Calculated properties

| compound | symmetry | system | functional | remark | result |
|---|---|---|---|---|---|
| ordered Mg<sub>0.8</sub>Zn<sub>0.2</sub>Se | R-3m | - | SevenNet-l3i5 (machine-learned potential) | - | Voigt–Reuss–Hill shear modulus 17.50 GPa; isotropic Young's modulus in the Voigt–Reuss–Hill (VRH) scheme 48.27 GPa; elastic stiffness c11 103.2 GPa; elastic stiffness c12 54.42 GPa; elastic stiffness c13 41.52 GPa; elastic stiffness c33 116.1 GPa |
| In<sub>4</sub>GeSb<sub>2</sub>Se | I-42m | - | DFT (r2SCAN) | - | Voigt–Reuss–Hill shear modulus 21.75 GPa; isotropic Young's modulus in the Voigt–Reuss–Hill (VRH) scheme 56.19 GPa; elastic stiffness c11 63.52 GPa; elastic stiffness c12 36.12 GPa; elastic stiffness c13 35.04 GPa; elastic stiffness c33 65.20 GPa |
| Pb<sub>5</sub>Se<sub>5</sub>O | C2/m | - | GFN1-xTB (tight binding) | - | Voigt–Reuss–Hill shear modulus 24.96 GPa; isotropic Young's modulus in the Voigt–Reuss–Hill (VRH) scheme 67.04 GPa; VRH Poisson's ratio 0.343; v<sub>L</sub> (polycrystal) 3.436 km/s; polycrystalline shear wave velocity 1.680 km/s; θ<sub>D</sub>^el 192.9 K |
| Rb3ClBr2 | P-3m1 | on the lattice of Cs3ClBr2 | DFT-PBEsol | - | Voigt–Reuss–Hill shear modulus 5.04 GPa; isotropic Young's modulus in the Voigt–Reuss–Hill (VRH) scheme 11.85 GPa; elastic stiffness c11 12.69 GPa; elastic stiffness c12 2.84 GPa; elastic stiffness c13 2.72 GPa |
| Zr<sub>2</sub>Co<sub>2</sub>Cu | C2/c | - | EAM (force field) | doubtful: it relaxed to a cell whose proportions differ from the given one's by over 8% | Voigt–Reuss–Hill shear modulus 42.41 GPa; isotropic Young's modulus in the Voigt–Reuss–Hill (VRH) scheme 115.3 GPa; VRH Poisson's ratio 0.360; v<sub>L</sub> (polycrystal) 4.896 km/s; polycrystalline shear wave velocity 2.292 km/s; θ<sub>D</sub>^el 311.7 K |
| InCo<sub>2</sub>AsP | Fmm2 | - | MACE-MPA-0 (machine-learned potential) | doubtful: it relaxed to a cell whose proportions differ from the given one's by over 8% | Voigt–Reuss–Hill shear modulus 13.20 GPa; isotropic Young's modulus in the Voigt–Reuss–Hill (VRH) scheme 37.61 GPa; elastic stiffness c11 121.3 GPa; elastic stiffness c12 106.9 GPa; elastic stiffness c13 65.18 GPa; elastic stiffness c33 82.73 GPa |
| VTiAs<sub>2</sub> | Pmc2<sub>1</sub> | - | MACE-MPA-0 (machine-learned potential) | - | Voigt–Reuss–Hill shear modulus 45.01 GPa; isotropic Young's modulus in the Voigt–Reuss–Hill (VRH) scheme 112.7 GPa; VRH Poisson's ratio 0.252; v<sub>L</sub> (polycrystal) 4.621 km/s; polycrystalline shear wave velocity 2.662 km/s; θ<sub>D</sub>^el 347.4 K |
| Cd<sub>3</sub>Mg<sub>2</sub>S<sub>3</sub>Te<sub>2</sub> | I-4m2 | - | PET-OMAD-S (machine-learned potential) | - | Voigt–Reuss–Hill shear modulus 15.35 GPa; isotropic Young's modulus in the Voigt–Reuss–Hill (VRH) scheme 41.68 GPa; elastic stiffness c11 79.29 GPa; elastic stiffness c12 29.01 GPa; elastic stiffness c13 40.83 GPa; elastic stiffness c33 58.89 GPa |